We ran r2SCAN+rVV10 on yttrium magnesium selenide (Y₂MgSe) (space group No. 166) and found that its volume-normalised absorption cross-section of a small spherical particle in water over 400–700 nm is 22 μm²/μm³ and its volume-normalised absorption cross-section of a small spherical particle in water over 700–1350 nm is 9.0 μm²/μm³.